Simulation summary

gamma-AgI by PBE → ΔHf -0.27 eV per atom [measured: formation enthalpy -14.91 kcal/mol (zinc blende (γ))]
Ba2Si2O5Cl2 [#155] by optB86b-vdW → ΔHf -2.95 eV per atom
Cs2HfF6 [Fm-3m] by HSEsol → ΔHf -3.57 eV per atom
Ca2Sn [#194] by r2SCAN → ΔHf -0.75 eV per atom
(Br2)(Cl2)(ICl3) [#1] by HSE06+D3 → ΔHf -0.14 eV per atom
ThOsSi3 [I4mm] by r2SCAN → ΔHf -0.69 eV per atom
LiMnFe2O4 [P-1] by r²SCAN+U → ΔHf -1.80 eV per atom
CuS2 [#113] by PBE → ΔHf -0.09 eV per atom
FeRu3 [#194] by r2SCAN → ΔHf 0.10 eV per atom
Rh2Be [#139] by r2SCAN → ΔHf -0.37 eV per atom
Be2P3O6F7 [#24] by r²SCAN+rVV10 → ΔHf -2.81 eV per atom
Mg4Pt3H2 [#139] by r2SCAN → ΔHf -0.61 eV per atom
K3BiF6 [#14] by r²SCAN+rVV10 → ΔHf -2.87 eV per atom
SrVNiAs2 [#129] by r2SCAN → ΔHf -0.78 eV per atom
C2H4N3S2Br [#2] by r²SCAN+D4 → ΔHf -0.19 eV per atom
NiRhP [#189] by r2SCAN → ΔHf -0.64 eV per atom
Li3NiF6 [#12] by r²SCAN+U → ΔHf -2.65 eV per atom
Ca9Ge [#162] by r2SCAN → ΔHf -0.13 eV per atom
LuCoSi3 [#65] by r2SCAN → ΔHf -0.59 eV per atom
Ga2HfO4 [P2/m] by r2SCAN → ΔHf -2.59 eV per atom
Li2LaScO4 [I-4m2] by r2SCAN → ΔHf -2.98 eV per atom
NaCu4S4 [#164] by r2SCAN → ΔHf -0.48 eV per atom
W2Co3Si [#194] by PBE → ΔHf -0.29 eV per atom
SrPd2AuAl2 [Cmmm] by r2SCAN → ΔHf -0.76 eV per atom
CuCoSe2Br4 [C2] by r²SCAN+rVV10 → ΔHf -0.34 eV per atom
RbFeBr4 [I41/a] by r²SCAN+rVV10 → ΔHf -1.16 eV per atom
FeF3 [Cmcm] by r2SCAN → ΔHf -2.52 eV per atom [measured: FeF3 (R-3c): formation enthalpy -1042 kJ/mol (298 K)]
Cs4Mn3V4O15 [#146] by r²SCAN+U → ΔHf -2.34 eV per atom
ZrBrCl [#160] by r²SCAN+rVV10 → ΔHf -1.77 eV per atom
alpha-NaAlO2 [#166] by r²SCANh → ΔHf -2.81 eV per atom [measured: NaAlO2 (Pna21): formation enthalpy -1133 kJ/mol (298 K)]
LaTiTaO6 [Pna21] by r2SCAN → ΔHf -3.48 eV per atom
CoAlO3 [#148] by r²SCAN+U → ΔHf -2.26 eV per atom